First-principles data

When the band of the Si-B stretch of BH2 bonded to Si (one mode per cell) at the reacting site after the step BH3(g) → BH2* + H* (at the two atoms of one dimer (bare Si and bare Si)) on clean Si<sub>0.5</sub>Ge<sub>0.5</sub>(001) (2 × 1) (2.5 nm² supercell) is calculated with r2SCAN+rVV10 (remark: not checked against measurements; the product may have lower forms), the IR intensity per cell with the field normal to the surface is 1.0 km/mol.
We ran ωB97M-V//r2SCAN+rVV10 on the reaction O-H* + AlMe3 → O-AlMe2* + CH4 (first ligand exchange) on hydroxylated monoclinic HfO2(-111), with 2.3 terminal OH, 2.3 bridging OH and 2.3 H2O per nm² (1.31 nm² cell) (remark: r2SCAN+rVV10 missed its lab check on barriers; other bonds change too) and found that its activation energy from the adsorbed state is 0.65 eV.
We ran ωB97M-V/SMD//B3LYP-D4 on the Si(CH<sub>2</sub>SiH<sub>3</sub>)(OH)<sub>2</sub>-NHSiH<sub>3</sub> + HF<sub>2</sub>⁻ + NH<sub>4</sub>⁺ reaction (aqueous, Si-N cleavage, SiCN cluster model) (3 additional explicit water molecules, 1 M preassociated etchant, associative pathway) (remark: this method missed its lab check; ωB97M-V's Si-N barriers are far below those from measured etch rates) and found that its free energy of activation ΔG<sub>act</sub> (25 °C, max. rise from reactants or any prior minimum) is 57.6 kJ mol⁻¹ and its log10 of the reaction rate per bond in 1/s from the Eyring equation at 25 °C with the preassociated etchant complex at 1 M is 2.7.
When a Zn atom (bonded to 4 O at 1.94 to 2.00 Å) (the lower in coupling of 2 such) in a-In-Zn-O (cation ratio In:Zn = 1:5) (quenched sample no. 3, free of defects) is calculated with HSE06 on r2SCAN geometries (remark: such values missed their lab check; a learned potential made the glass), the C_Q (e²qQ/h) of ⁶⁷Zn is -11.0 MHz.
When a wurtzite-phase Al<sub>0.67</sub>Sc<sub>0.33</sub>N (0001) layer between two grounded Ti-terminated TiN (111) contacts (8 cation planes, ordered alloy, zigzag minority-cation chains, rock-salt TiN matched to film, abrupt, single domain, W-for-metal swap in the first electrode plane at the top interface, polarized away from the top interface) is calculated with PBEsol on r2SCAN+rVV10 geometries (remark: not checked against measurements; the electrode is strained by up to 5.6%; an electrode reconstructed), the through-thickness electric field in the film (positive along P, negative against it) is 5.1 MV/cm.
When Al(N(CH3)2)(Me-amd) adsorbed on Al/Ru-terminated RuAl(110) (Me-amd: N,N'-dimethylacetamidinate) is calculated with rev-vdW-DF2 (remark: this method missed its lab check), the formation energy (reference phases: Al(s), CH<sub>4</sub>(g), NH<sub>3</sub>(g), H<sub>2</sub>(g)) is 2.48 eV.
When an excess Ca atom in non-crystalline La<sub>2</sub>Si<sub>2</sub>O<sub>7</sub> (in the 0 charge state, mean over the most stable site of each cell) is calculated with HSE06 on r2SCAN geometries (remark: not checked against measurements; a learned potential made the glass), the E<sub>sol</sub> (ref. free Ca atom) is -2.55 eV.
When a lanthanum–scandium defect pair (La<sub>Hf</sub>–Sc<sub>Hf</sub>) in ordered Hf<sub>0.5</sub>Zr<sub>0.5</sub>O<sub>2</sub> [Pc, monoclinic] (polar orthorhombic phase, Hf and Zr in alternate (001) planes, charge -1, spin 1/2, about C1 symmetry, nucleus: Zr with 7 O at 2.03 to 2.30 Å, 3.96 Å from the atom with the most spin) is calculated with HSE06 (remark: this charge is never the stable one; the isotropic part is numerically unsure by about 3 MHz; the isotropic part lacks core polarization), the ⁹¹Zr principal hyperfine coupling constant of smallest magnitude is -13.7 MHz, the intermediate-magnitude principal value of the ⁹¹Zr hyperfine tensor is -14.1 MHz and the largest-magnitude principal value of the ⁹¹Zr hyperfine tensor is -30.2 MHz.